Q: What does r2SCAN give for orthorhombic Li7Ti10Ni11Al11 (space group Pmm2, #25)?
A: The formation energy is -0.49 eV per atom.

Task: estimate the r2SCAN result for K2SiTe3 (space group Cmc21).
Answer: cell volume per atom 43.4 Å³ per atom

Q: What does r2SCAN give for orthorhombic V2Be3Si (space group Cmcm, #63)?
A: The crystal density is 4.28 g cm⁻³, the E_compound − E_competing phases is -107 meV/atom, the cohesive energy is 4.69 eV per atom and the N(EF) is 0.15 per eV per atom.

Task: estimate the r2SCAN+rVV10 result for tetragonal Na2LaAuO3 (space group P4/mmm, #123).
Answer: cell volume per atom 15.4 Å³ per atom

Task: estimate the r2SCAN result for tetragonal HfCuSi2 (space group P4/nmm, #129).
Answer: rigidity modulus 94 GPa and elastic modulus 231 GPa

Q: What does r2SCAN+U give for La4Co3O10 (space group Fmm2)?
A: The formation energy is -2.73 eV per atom.

Q: What does r2SCAN+U give for monoclinic K2LiCoF6 (space group C2/m, #12)?
A: The net spin moment is 0.00 μB/atom.

Task: estimate the DD-RSH-CAM with spin-orbit coupling result for K4HgAs2 (space group R-3m).
Answer: calculated energy by which the lowest direct gap exceeds the band gap with the DD-RSH-CAM functional 0.00 eV